First-principles data

With MACE-MPA-0 (machine-learned potential), we obtain for hexagonal yttrium oxysulfide (P-3m1, #164) a min. optical phonon freq. at Γ (imag. as negative) of 122.9 cm-1.
With LDA, we obtain for TiNb2N3 (I4/mmm, #139) a DOS within ~0.2 eV of EF of 0.471 states/eV per atom.
With PBE, we obtain for MnFeAlSb (P21) (+3% uniaxial strain along [001], other dimensions held) a DOS within ~0.2 eV of EF of 0.820 states/eV per atom, a spin polarisation in the vicinity of the Fermi level of -43.59 %, a largest on-site spin moment of 2.543 μ_B, a strain energy per atom of 6.749 meV per atom and a σ (uniaxial, tension positive) of 4.433 GPa.
Calculations on Fe3Ni (Pm-3m, #221) (cell parameters taken from Fe3Pd) with EAM (force field) yield a longitudinal acoustic velocity (polycrystalline average) of 3.969 km/s, a vt (polycrystal) of 1.969 km/s and a θD^el of 282.2 K.
With Stillinger-Weber (force field), we obtain for Zn2SeTe (P3m1, #156) (+3% (0001) biaxial strain) (remark: without LO-TO splitting) a highest phonon wavenumber at q = 0 (without LO–TO splitting) of 301 cm-1.
Calculations on a freestanding sheet of SnCrTe3 with HSE06 yield a net magnetic moment μ of 0.60 Bohr magnetons per atom.
With PBE+D3(BJ), we obtain for WMo2ReS8 (P3m1) (+2.25% biaxial strain in the (0001) plane, other dimensions held) (remark: doubtful) a DOS within ~0.4 eV of EF of 0.268 states/eV per atom and a spin polarisation in the vicinity of the Fermi level of 17.61 %.
Calculations on Sn2Ge5Si (R3m) with GFN1-xTB (tight binding) yield a volume of 26.0 Å3/atom.